Simulation summary

* reaction CH₂CHCHCH₂* + O* → CH₂CHCHCH* + OH* on the Ru(10-11) surface: r2SCAN+rVV10//rev-vdW-DF2 (remark: not checked against measurements) surface reaction energy ΔE, each adsorbate in its own cell 0.21 eV
* the reaction SiN(CH3)2* → N(CH3)2* + Si* on Mo(110): optB88-vdW//rev-vdW-DF2 (remark: not checked against measurements) surface reaction energy ΔE, each adsorbate in its own cell -0.34 eV